First-principles data

## alpha-gallium nitride, In–Cd complex (In_Ga–Cd_Ga), charge 0, spin 1/2, about Cs symmetry, nucleus: Ga with 4 N at 1.94 to 1.95 Å, 4.36 Å from the atom with the most spin, mean of 2 alike
HSE06 hybrid DFT results
remark: the isotropic part lacks core polarization
isotropic ⁶⁹Ga hyperfine coupling a: -10.7 MHz
axial ⁶⁹Ga hyperfine coupling b (A∥ = a + 2b): 0.72 MHz